First-principles data

When adsorbed CH3N(CH)CH2CH(CH3)O on Ni(111) is calculated with rev-vdW-DF2, the minimum adsorbate–surface C–Ni distance is 1.95 Å, the minimum adsorbate–surface H–Ni distance is 1.67 Å, the minimum adsorbate–surface O–Ni distance is 1.95 Å, the intra-adsorbate C–H bond length is 1.18 Å, the maximum C-N bond length within the adsorbate is 1.46 Å and the longest C–C bond in the adsorbed species is 1.54 Å.